Compound	Space group	Functional	Remark	Result
K3Pu2ZrSe6	C2/m, no. 12	r2SCAN+rVV10	-	Drude plasma energy ħΩ_p 0.60 eV; r.m.s. Fermi speed 1.00 ×10⁵ m/s; ρλ 160 ×10⁻¹⁶ Ω m²; minimum plasma frequency 0.33 eV; ħω_p (max) 0.74 eV; ρ × λ (best axis) 96.9 ×10⁻¹⁶ Ω m²
K3Tl3MnBr8	R-3m, no. 166	r2SCAN+U+rVV10	-	energy above hull (E_hull) 41 meV atom⁻¹; volumetric mass density 4.31 g/cm3; DFT+SOC formation energy -1.356 eV/atom
Sc7Cl12	R3, no. 146	r2SCAN	-	second-order elastic constant C11 62.0 GPa; second-order elastic constant C12 16.9 GPa; second-order elastic constant C13 17.0 GPa; second-order elastic constant C33 67.7 GPa; second-order elastic constant C44 24.0 GPa; second-order elastic constant C14 2.5 GPa
YPd4Sn12	Im-3, no. 204	r2SCAN	-	L* (CIELAB colour) 87; CIELAB a* -4; CIELAB b* 3; C*_ab 5
L10 MnPd	P4/mmm, no. 123	r2SCAN	-	R at λ = 450 nm 68 %; R at λ = 550 nm 67 %; R at λ = 633 nm 61 %; R at λ = 650 nm 61 %
Y8RhPt5	I-4, no. 82	r2SCAN	-	bulk modulus 88 GPa
Y2Zn5Ga3	P-4m2, no. 115	r2SCAN	-	Drude plasma energy ħΩ_p 5.25 eV; r.m.s. Fermi speed 7.94 ×10⁵ m/s; ρλ 15.0 ×10⁻¹⁶ Ω m²; minimum plasma frequency 5.10 eV; ħω_p (max) 5.32 eV; ρ × λ (best axis) 14.4 ×10⁻¹⁶ Ω m²
Y2Ir4InSi3	P-4m2, no. 115	r2SCAN	-	ΔH_f -0.96 eV/atom
Na6NpO6	R-3	r2SCAN	-	minimum Np–O interatomic distance 2.09 Å; minimum Na–O interatomic distance 2.29 Å
BaRu2Si2	Fddd, no. 70	r2SCAN	metallic, and in good metals electrons carry most of the heat	bulk-to-shear modulus ratio 2.35; longitudinal wave velocity 5.30 km/s; transverse elastic wave velocity v_t 2.76 km/s; average sound speed v_avg 3.09 km/s; Θ_D 337 K; minimum phonon thermal conductivity 0.81 W m-1 K-1
Y4ScIn2	R-3m, no. 166	r2SCAN	-	unscreened free-carrier plasma energy ħω_p 2.23 eV; lowest bare plasma energy over all polarisations 2.07 eV; ħω of the lowest plasmon 12.35 eV; solar absorptance α_s (opaque) 50 %; T_vis of a 10 nm film 32 %; width of the photon-energy range with hyperbolic dispersion 0.00 eV
SrGeSeO6	P-31c, no. 163	HSE06	-	calculated E_g^dir 4.96 eV; calculated E_g^SOC 4.87 eV
CrSnV3Te8	R3m, no. 160	r2SCAN+rVV10	metallic, and in good metals electrons carry most of the heat	bulk-to-shear modulus ratio 1.96; longitudinal wave velocity 3.47 km/s; transverse elastic wave velocity v_t 1.91 km/s; average sound speed v_avg 2.13 km/s; Θ_D 209 K; minimum phonon thermal conductivity 0.44 W m-1 K-1
TaNbSe4	P-6m2, no. 187	r2SCAN+rVV10	-	average net Bader charge per Ta atom 1.64 e; average net Bader charge per Nb atom 1.53 e; average net Bader charge per Se atom -0.79 e
Ti4Rh7Ge6	Im-3m	r2SCAN	-	second-order elastic constant C11 311 GPa; second-order elastic constant C12 134 GPa; second-order elastic constant C44 88.6 GPa
V2Ir3Ga	P4/mmm, no. 123	r2SCAN	-	density of states at the Fermi level 0.58 per eV per atom